Task: estimate the r2SCAN on HSE06 geometries result for Al on Ga's site next to a vacancy of Ga in wurtzite GaN (P63mc) (charge 0, spin 3/2, about Cs symmetry, nucleus: Ga with 4 N at 1.92 to 1.96 Å, 1.92 Å from the atom with the most spin, mean of 2 alike, the higher in isotropic coupling's size of 2 such).
Answer: CQ(⁶⁹Ga) 8.31 MHz and Voronoi spin population of the atom -0.005 electrons